First-principles data

[r2SCAN] Ni2HfSi2 in I4/mmm: calculated E_g = 0.00 eV